Simulation summary

## Ta8Ru (I4/mmm, tetragonal), (110)-oriented surface, 13.8 Å film
DFT (PBEsol) results
work function: 4.89 eV

## YTiIr2Al (I-4m2, tetragonal), (100)-oriented surface, 4.0 Å film
HSE06 hybrid DFT results
calculated band gap: 0.00 eV